First-principles data

Crystal & System & Functional & Remark & Nuclear quadrupole coupling constant C_Q of ¹⁷O [MHz] \\
\hline
low-density a-InGaZnO4 model with ρ = 4.75 g·cm⁻³ & O atom (bonded to 2 In and 2 Zn; 2.77 Å from the defect) at an O vacancy holding one H (charge -1; as H on metal; the missing O was bonded to 2 In, 1 Ga and 1 Zn; nearest metals Zn at 2.1 Å, Ga at 2.2 Å, In at 2.6 Å, Ga at 3.2 Å and In at 3.2 Å) & HSE06 on r2SCAN geometries & such values missed their lab check; a learned potential made the glass; it may ionize in a larger cell; metals trap two of the electrons, and in HSE06 such forms are almost never as stable as charge +1; includes a lasting rearrangement of the glass; the sign means little, as η is near 1 & 4.14 \\